At the PBEsol level, randomly distributed substitutional W on Mo sites in Mo in #229 (12.0 defects per 100 lattice sites) shows a density of 11.6 g/cm³ and a volume dilatation referred to a perfect lattice of as many sites (uncertain by no less than 0.5 percentage points) of 0.2 %.
At the PBEsol level, randomly distributed substitutional Re on Ir sites in Ir in #225 (2.9 defects per 100 lattice sites) shows a density of 22.6 g/cm³ and a volume dilatation referred to a perfect lattice of as many sites (uncertain by no less than 0.5 percentage points) of 0.1 %.
At the PBEsol level, randomly placed Pd atoms on Ru sites in RuAl in Pm-3m (11.8 per 100 lattice sites, or 24% of the Ru sites) shows a density of 8.06 g/cm³ and a volume dilatation referred to a perfect lattice of as many sites (uncertain by no less than 0.5 percentage points) of 1.0 %.
According to PBEsol, randomly distributed substitutional W on Ir sites in IrAl in #221 (c = 6.1/100 per lattice site, or 12% relative to Ir sites only) has a density of 13.3 g/cm³ and a volume dilatation referred to a perfect lattice of as many sites (uncertain by no less than 0.5 percentage points) of 1.5 %.
At the PBEsol level, randomly distributed substitutional Ge on Al sites in Al3Sc in #221 (c = 12.0/100 per lattice site, or 16% relative to Al sites only) shows a density of 3.62 g/cm³ and a volume dilatation referred to a perfect lattice of as many sites (uncertain by no less than 0.5 percentage points) of 0.0 %.
According to rev-vdW-DF2, solid Al2(C11H21N3Si2)2(Me)2 (C11H21N3Si2 has SMILES C[Si](C)(C)N=c1cccc([N-][Si](C)(C)C)[n-]1) (molecular crystal, SG P21/c, 4 f.u./primitive cell) has a density of 1.136 g/cm³ and a unique-axis length of 12.535 Å.
At the PBEsol level, randomly distributed substitutional Zn on W sites in W in #229 (12.0 defects per 100 lattice sites) shows a density of 18.4 g/cm³ and a volume dilatation referred to a perfect lattice of as many sites (uncertain by no less than 0.5 percentage points) of -1.3 %.
According to rev-vdW-DF2, solid Mn(C13H23)2 (C13H23 has SMILES C=C(C=C([CH2-])C(C)(C)C)C(C)(C)C) (molecular crystal, space group C2/c, 4 formula units per primitive cell) has a density of 1.110 g/cm³ and a unique-axis length of 11.858 Å.
At the r2SCAN+rVV10 level, ZrO2:Nd (Pca2₁, 6.25% cation-site substitution, 1.56% of O sites vacant for charge balance) ((001)-oriented film at -2% biaxial strain, single Zr30Nd2O63 special quasirandom structure) shows a density of 6.237 g/cm³ and an effective polar phonon frequency of 305 cm⁻¹.
At the rev-vdW-DF2 level, solid Co(C12H15Si)(cod) (C12H15Si has SMILES C[Si](C)(C)[c-]1ccc2ccccc21) (molecular crystal, space group Pbca, 8 formula units per primitive cell) shows a density of 1.364 g/cm³, a minimum lattice parameter, min(a, b, c) of 6.637 Å, a length of the second-longest crystallographic axis of 17.526 Å and a largest of the lattice parameters a, b and c of 29.665 Å.
At the rev-vdW-DF2 level, solid Co2(C11H28Si4)(CO)6 (C11H28Si4 has SMILES C#C[Si]([Si](C)(C)C)([Si](C)(C)C)[Si](C)(C)C) (molecular crystal, space group Pbca, 8 formula units per primitive cell) shows a density of 1.408 g/cm³, a minimum lattice parameter, min(a, b, c) of 12.580 Å, a length of the second-longest crystallographic axis of 14.252 Å and a largest of the lattice parameters a, b and c of 29.398 Å.
At the PBEsol level, amorphous Co35Mo65 (a-Co35Mo65) (melt-quenched, spin-polarised run started ferromagnetic) (remark: a learned potential made the glass) shows a density of 10.1 g/cm³.
At the r2SCAN+rVV10 level, In-doped wurtzite ZnO with In on 8.33% of cation sites and charge-compensating vacancies on 4.17% of cation sites (stress-free, Zn42In4O48 SQS supercell, one configuration) shows a density of 5.763 g/cm³, an effective polar optical phonon frequency in the plane normal to c of 394 cm⁻¹ and an effective polar phonon frequency along the c axis of 313 cm⁻¹.
At the r2SCAN+rVV10 level, ZrO2:Pr (Pca2₁, 12.5% cation-site substitution, 3.12% of O sites vacant for charge balance) (stress-free, Zr28Pr4O62 SQS supercell, one configuration) (remark: the polar phase is strongly distorted) shows a density of 6.093 g/cm³ and an effective polar phonon frequency of 263 cm⁻¹.
According to r2SCAN+rVV10, wurtzite ZnO:Li (4.17% of cation sites) with compensating O vacancies (2.08% of O sites) (stress-free, Zn46Li2O47 SQS supercell, one configuration) has a density of 5.563 g/cm³, an effective polar optical phonon frequency in the plane normal to c of 406 cm⁻¹ and an effective polar phonon frequency along the c axis of 377 cm⁻¹.
According to r2SCAN+rVV10, monoclinic (P21/c) ZrO2 with Sc on 12.5% of the cation sites and compensating vacancies on 3.12% of the O sites (clamped to the polar phase's (001) plane at 0% biaxial strain, in its own lowest orientation, one quasi-random Zr28Sc4O62 cell) has a density of 5.573 g/cm³ and an effective polar phonon frequency of 354 cm⁻¹.
At the rev-vdW-DF2 level, solid Fe(C5H4Br)2 (C5H4Br has SMILES Brc1ccc[cH-]1) (molecular P21 phase with a 2-formula-unit primitive cell) shows a density of 2.358 g/cm³, a unique-axis length of 10.003 Å and a lowest Γ-point optical phonon wavenumber of 27 cm⁻¹.
At the rev-vdW-DF2 level, solid Y(hmds)(C10H9)2 (C10H9 has SMILES Cc1cc2cccc[c-]2c1) (hypothetical molecular crystal built by substitution into the Gd analogue's structure, P21/c, 4 f.u. per primitive cell) shows a density of 1.350 g/cm³ and a unique-axis length of 15.322 Å.
At the r2SCAN+rVV10 level, sodium- and yttrium-codoped wurtzite ZnO, with 16.7% and 16.7% of cation sites occupied, respectively (stress-free, Zn32Na8Y8O48 SQS supercell, one configuration) shows a density of 5.079 g/cm³, an effective polar optical phonon frequency in the plane normal to c of 301 cm⁻¹ and an effective polar phonon frequency along the c axis of 288 cm⁻¹.
According to rev-vdW-DF2, solid In2(dmae)2(Me)4 (molecular crystal, space group Pna21) has a density of 1.700 g/cm³, a minimum lattice parameter, min(a, b, c) of 10.226 Å, a length of the second-longest crystallographic axis of 11.484 Å, a largest of the lattice parameters a, b and c of 15.503 Å and a lowest Γ-point optical phonon wavenumber of 7 cm⁻¹.
At the rev-vdW-DF2 level, solid FeMn2(CO)14 (molecular crystal, space group C2/m, 2 formula units per primitive cell) shows a density of 1.943 g/cm³, a unique-axis length of 14.315 Å and a lowest Γ-point optical phonon wavenumber of 21 cm⁻¹.
According to PBEsol, randomly distributed substitutional Pt on Ni sites in NiAl in #221 (c = 25.0/100 per lattice site, or 50% relative to Ni sites only) has a density of 9.75 g/cm³ and a volume dilatation referred to a perfect lattice of as many sites (uncertain by no less than 0.5 percentage points) of 12.3 %.
According to r2SCAN+rVV10, Hf0.5Zr0.5O2:Ba (Pca2₁, 6.25% cation-site substitution, 3.12% of O sites vacant for charge balance) ((001)-oriented film at 0% biaxial strain, single Hf15Zr15Ba2O62 special quasirandom structure) has a density of 8.073 g/cm³ and an effective polar phonon frequency of 296 cm⁻¹.
According to r2SCAN+rVV10, P42/nmc tetragonal ZrO2:(Sc,H), Sc on 3.12% of cation sites, H on 1.56% of anion sites (stress-free, Zr31ScO63H SQS supercell, one configuration) has a density of 6.015 g/cm³ and an effective polar phonon frequency of 215 cm⁻¹.
According to r2SCAN+rVV10, (Si, Ce) co-doped monoclinic Hf0.5Zr0.5O2 (P21/c) with 6.25% Si and 6.25% Ce on the cation sites (stress-free, Hf14Zr14Si2Ce2O64 SQS supercell, one configuration) (remark: the monoclinic phase is strongly distorted) has a density of 7.609 g/cm³ and an effective polar phonon frequency of 338 cm⁻¹.
At the r2SCAN+rVV10 level, cation-codoped polar orthorhombic ZrO2 containing Ca (6.25% of cation sites) and Mo (6.25% of cation sites) (stress-free, Zr28Ca2Mo2O64 SQS supercell, one configuration) shows a density of 5.869 g/cm³ and an effective polar phonon frequency of 286 cm⁻¹.
According to PBEsol, randomly distributed substitutional In on Si sites in TiSi2 in #70 (c = 11.9/100 per lattice site, or 18% relative to Si sites only) has a density of 4.95 g/cm³ and a volume dilatation referred to a perfect lattice of as many sites (uncertain by no less than 0.5 percentage points) of 9.7 %.
According to rev-vdW-DF2, solid Cr(C12H13)2 (C12H13 has SMILES Cc1cc2c(C)ccc(C)[c-]2c1) (molecular crystal, SG P21/c, 6 f.u./primitive cell) has a density of 1.308 g/cm³ and a unique-axis length of 9.661 Å.
According to rev-vdW-DF2, solid Sr2(C9H19N4)4 (C9H19N4 has SMILES CC(=CC(C)=NN(C)C)[N-]N(C)C) (molecular crystal, space group P21/c, 2 formula units per primitive cell) has a density of 1.309 g/cm³ and a unique-axis length of 14.077 Å.